First-principles data

Q: What does a calculation of effective masses (r²SCAN on HSE06+D3's structure, without spin-orbit coupling) give for YAgTe2 [P-42_1m, no. 113]?
A: The average effective mass of holes is 0.41 m₀, the electron effective mass for density of states calculations is 0.76 m₀, the m*e along the lightest axis is 0.43 m₀, the electron effective mass in the heaviest direction is 0.66 m₀, the interband spacing to the next-higher band at the electron band edge is 0.45 eV and the valence-band DOS effective mass is 0.40 m₀.

Task: estimate the r²SCAN, averaged at 300 K result for Rb3ScP2 [Ibam, no. 72].
Answer: average effective mass of holes 0.92 m₀

Q: What does r²SCAN+rVV10, averaged at 300 K give for CuAuI2 [I-42d]?
A: The average effective mass of holes is 0.73 m₀.

Q: What does r²SCAN+D4, averaged at 300 K give for Ge2Br [P-3m1, no. 164]?
A: The average effective mass of holes is 0.46 m₀.